Calculated properties

crystal, symmetry, system, experiment, method, remark, result
K4NiO4, C2/m, -, -, HSE06 hybrid DFT, -, formation energy per atom -1.09 eV/atom
ZrPtS2Se2, P-3m1, "Bi(Se) center, 1-in-8 replacement", -, OFR2, doubtful: it includes the strain energy of another functional's geometry, substitution energy E_sub 1.04 eV
zinc-blende CdTe, F-43m, "Sn substituting for Te, 1 in 16", "undoped CdTe (cubic, F-43m): band gap 1.45 eV", DD-r2SCANH, -, calculated largest gap near EF 0.436 eV; net spin magnetization integrated over the cell 2 μB; maximum site-projected spin moment 0.455 μB
HfZrSe3Te, Pm, "V(Te)^0 center (next to 2 Hf and 1 Zr), 24-atom simulation cell, with respect to the elemental phases", -, rVV10, doubtful, formation energy 2.80 eV
CoGa2Al6, Immm, -, -, DFT-LDA, -, electronic DOS in a window of about ±0.2 eV centered on the Fermi energy 0.265 states/eV per atom
ThSe2Cl2, C2/m, "sheet, 2 layers", -, rVV10, -, electron effective mass m* 1.37 mₑ
calcium metavanadate, C2/m, "S(O) center (site 1 of 3), 1-in-36 replacement", -, HSE06 hybrid DFT, -, calculated largest gap near EF 3.369 eV; calculated gap between the highest occupied and lowest unoccupied levels 3.369 eV
Hf4MoGe3, I4/mcm, "(101) surface, 7.0 Å film", -, HSE06 hybrid DFT, -, calculated bandgap 0.00 eV
RbKAgP, Amm2, "Cs(Rb) center, 1-in-8 replacement", -, r2SCAN meta-GGA, -, calculated largest gap near EF 1.369 eV; calculated gap between the highest occupied and lowest unoccupied levels 1.369 eV
CuC4N2H4Cl2, C2/m, -, -, HISS, -, calculated bandgap 3.66 eV
Pt4Ag, R-3m, "(10-11) surface, 4.8 Å film", -, vdW-DF-C09, -, work function Φ 5.78 eV
Ba4Bi2O, P2_1/m, "H(i)^0 center, 28-atom supercell", -, PBEsol+D3, doubtful, net spin magnetization integrated over the cell 0.149 μB; maximum site-projected spin moment 0.031 μB
Sr2CuInO3S, P4/nmm, "K substituting for Sr (4-fold site), 1 in 8", -, HSE06 hybrid DFT, doubtful, net spin magnetization integrated over the cell 0.000 μB; maximum site-projected spin moment 0.000 μB
Y8As4PSe3, R-3m, "As(i)^0 center, 32-atom supercell", -, HSE12s, -, electronic DOS in a window of about ±0.4 eV centered on the Fermi energy 0.230 states/eV per atom
CaY2Zn2, P4/mbm, -, -, DFT (PBEsol), -, elastic constant C33 59.69 GPa; elastic constant C44 19.99 GPa; Voigt-Reuss-Hill Poisson ratio ν_VRH 0.332; longitudinal sound velocity vl (polycrystalline) 3.932 km s⁻¹; vt (polycrystal) 1.972 km s⁻¹; Debye temperature ΘD from the average sound velocity 225.3 K
α-ditantalum carbide, -, "Ir(Ta) center, 1-in-18 replacement", -, HSE06 hybrid DFT, -, electronic DOS in a window of about ±0.4 eV centered on the Fermi energy 0.237 states/eV per atom
β-gallium monotelluride, -, "In(Te) center, 1-in-16 replacement", -, r2SCAN+D3(BJ), -, cell length a 4.091 Å; lattice parameter c 16.78 Å; mean dopant–neighbour distance over the 3 closest atoms 2.595 Å; relative change in volume per atom -0.243 %
TaMn2Si, Fm-3m, "(110) facet, 8.2 Å slab", -, HSE06 hybrid DFT, -, total magnetic moment per atom 0.75 Bohr magnetons per atom
Sr2Zn4AlGe3, P-4m2, "neutral Zn vacancy (site 1 of 3), 30-atom cell, from the pure elements", -, AM05, doubtful: it includes the strain energy of another functional's geometry, formation energy 0.99 eV
elemental phosphorus, P-3m1, "ultrathin sheet, 2 monolayers", -, r2SCAN+D3(BJ), -, cleavage energy Ecl 0.30 J/m2
pyrite-type magnesium dioxide, -, "(110) facet, 3.4 Å slab", -, HISS, -, electron affinity (EA) 1.76 eV
CuAu-type copper indium disulfide, -, "Sb(In) center, 1-in-8 replacement", -, HSE06 hybrid DFT, doubtful: it includes the strain energy of another functional's geometry, substitution energy E_sub 2.37 eV
MoNiCu2, P4mm, -, -, r2SCAN meta-GGA, -, cell length a 2.594 Å; lattice parameter c 7.259 Å
Cs2Ti2Te3Se, P1, -, -, SevenNet-0 (machine-learned potential), -, volume 42.3 A^3/atom
Fe3CoP4, Pm, "Mn(Co) center, 1-in-4 replacement", -, DFT (PBEsol), -, electronic DOS in a window of about ±0.4 eV centered on the Fermi energy 0.544 states/eV per atom; net spin magnetization integrated over the cell 4.651 μB; maximum site-projected spin moment 0.600 μB
Bi3Se4, R-3m, "Br substituting for Se (6-fold site), 1 in 16", -, r2SCAN+D3(BJ), -, cell length a 4.360 Å; lattice parameter c 37.55 Å; mean dopant–neighbour distance over the 6 closest atoms 3.180 Å; relative change in volume per atom 1.002 %
W2SeTe3, Pmc21, "sheet, 3 layers", -, rVV10, doubtful, VBM depth below vacuum 4.33 eV
CaMgIn, Pnma, -, -, r2SCAN meta-GGA, -, electronic DOS in a window of about ±0.4 eV centered on the Fermi energy 0.566 states/eV per atom
Pd2B, Pnnm, "Ni(Pd) center, Ni doping level: 12.5%", -, BEEF-vdW, -, electronic DOS in a window of about ±0.4 eV centered on the Fermi energy 0.288 states/eV per atom
YSc2Te4, C2/m, "(001) surface, 19.2 Å film", -, OFR2, doubtful: it includes the strain energy of another functional's geometry, γ_surf 0.93 J/m2
Co2AsTe2, -, "Sn(As) center in a sheet, 1-in-7 replacement", -, PET-OMat-S (machine-learned potential), -, substitution energy E_sub 0.35 eV
Sn2Ge3C, Cm, "V(C)^0 center, 30-atom supercell", -, r2SCAN meta-GGA, -, mean outward displacement of first-shell atoms from the defect site -0.080 Å; largest displacement magnitude among host-lattice atoms 0.697 Å